Simulation summary

Formula	Symmetry	Case	measured	Method	Calculated electronic band gap [eV]
K2H2SSe	P-1, no. 2	-	-	MS-B86bl	3.61
Ca3Mg4La(110)	P4/mmm, no. 123	t_film = 13.8 Å	-	hybrid DFT (HSE06)	0.00
Cs2AlH5	P4/mmm	-	-	DFT-PBEsol	2.23
Ag2Au2Sn	Cm, no. 8	-	-	hybrid DFT (HSE06)	0.00
Hf2Rh6C(111)	Fm-3m, no. 225	t_film = 18.3 Å	-	DFT (r2SCAN)	0.00
PdZnIn4	P4/mmm, no. 123	-	-	DFT-PBEsol	0.00
lithium thiogallate (LiGaS2)	I-42d, no. 122	-	LiGaS2 (Pna21): band gap 4.15 eV	hybrid DFT (HSE06)	4.25
WSnS4	Pmmn	-	-	r2SCAN+rVV10	0.00
Fe3As(0001)	P63/mmc, no. 194	t_film = 4.2 Å	-	HSE03	0.00
Ag2ZnAsSe2S2	C2, no. 5	-	-	hybrid DFT (HSE06)	0.00
LaBi3	-	(100) surface slab, ~9 Å slab cut parallel to {110} of the tetragonal parent structure, with Pb occupying the outermost Bi sites	-	hybrid DFT (HSE06)	0.00
Zr4Zn2ON	Amm2, no. 38	-	-	optPBE-vdW	0.00
Nb8Pd	-	(001) film, about 14 Å thick ({110} on the underlying cubic axes), with Ta for the outermost Nb	-	HISS+SOC	0.00
NiCuAl2(11-20)	R3m, no. 160	t_film = 6.8 Å	-	SOGGA	0.00
Pd2Te3(10-11)	R-3c, no. 167	t_film = 5.8 Å	-	DFT-PBEsol	0.00
WMo2Ru3	P-6m2, no. 187	-	-	hybrid DFT (HSE06)	0.00